First-principles data

r2SCAN+D3(BJ)-ATM predicts that the (11-20) surface of RbScTe2 (R-3m) (8.5 Å film) has a surface energy per unit area of 0.45 J/m². r2SCAN meta-GGA predicts that Hf substituting for Zr (next to 3 C) in Zr3AlCN (P-3m1) (1 in 18) has a cell length a of 3.288 Å, a c-axis length of 19.75 Å, a ⟨dNN⟩ (dopant site, 3-fold coordination) of 2.215 Å and a relative change in mean atomic volume of -0.279 %. DFT-LDA predicts that Fe5CoNi2 (P2/m) (far pair) has a density of electronic states g(E) within roughly 0.4 eV on either side of the Fermi level of 0.910 states/eV per atom, a spin polarisation of the electronic states near the Fermi level of -59.97 %, a total spin magnetic moment of the cell of 32.94 μB and a largest on-site spin moment of 2.738 μB. r2SCAN meta-GGA gives Sr4Zn2AlSi5 (P-6m2, no. 187) a density of electronic states g(E) within roughly 0.4 eV on either side of the Fermi level of 0.355 states/eV per atom.